Simulation summary

At the DFT-LDA level, a two-dimensional crystal of ScAlCl6 (strained +0.75% along both in-plane axes) shows a total energy per atom referenced to zero strain of 0.600 meV per atom and a mean in-plane stress (σ_xx + σ_yy)/2 (negative in compression) of 0.322 N/m.

At the r2SCAN meta-GGA level, Cs2PdZnBr6 [I4/mmm] shows an optical transition energy (median) of 6.259 eV.